DFT results

hexagonal rubidium carbide RbC8 (P6/mmm), (10-10)-oriented surface, 8.5 Å slab / PBE / E_vac − EF 2.6 eV
monoclinic scandium indium nitride Sc4InN5 (C2/m), (110)-oriented surface, 12.1 Å slab / PBEsol / mean nearest-neighbor separation 2.112 Å / extent of the slab's atomic coordinates along the surface normal 11.31 Å / shortest interatomic contact 1.918 Å
2H-SiC (P63mc), (10-10)-oriented surface, H-passivated thin film, t = 13.4 Å / r²SCAN+rVV10 / calculated minimum direct band gap 3.342 eV; vs experimental value: bulk SiC (3C, F-43m): smallest direct gap 6.0 eV (298 K)
tetragonal Ti2HfCN2 (I4mm) / PBEsol / DOS near EF (about ±0.4 eV) 0.308 states/eV per atom